Simulation summary

DFT-LDA gives NbRu3 (I4/mmm, tetragonal) (ε_[001] = -1.2%, uniaxial) a V/N of 14.1 Å^3/atom.

B3PW91 gives Ge2H2Cl4 (P21/c, monoclinic) a theoretical lowest direct bandgap of 5.726 eV.

HSE06 hybrid DFT gives ZnScBi (P4/nmm, tetragonal) a theoretical energy gap of 0.00 eV.

PBEsol+DMFT predicts that BaSrCo4P8 (P4/mmm, tetragonal) ((001) biaxial strain, ε = +1%) has a theoretical energy gap of 0.00 eV.

HSE06 hybrid DFT gives CsMg4SbAs2 (P4/mmm, tetragonal) (ε_biax = +2% in the (100) plane, all other strains zero) a theoretical lowest direct bandgap of 1.535 eV, an elastic strain energy of 4.439 meV per atom and a mean in-plane stress σ∥ (positive = tensile) of 1.181 GPa.

rev-vdW-DF2 predicts that Y2H2BrI3 (P-3m1, trigonal) (ordered P-3m1 structure with 20% unlike-atom pairs) has an E_form of -1.55 eV/atom.

PBEsol+D3(BJ) gives Zn2Sn2SiO8 (C2/m, monoclinic) an electron band mass of 0.24 m_0.

MACE-MPA-0 (machine-learned potential) predicts that La2NiCuGe2 (P-6m2) (+2% biaxial strain in the (0001) plane, other dimensions held) has an elastic strain energy of 8.914 meV per atom and a mean in-plane stress σ∥ (positive = tensile) of 3.102 GPa.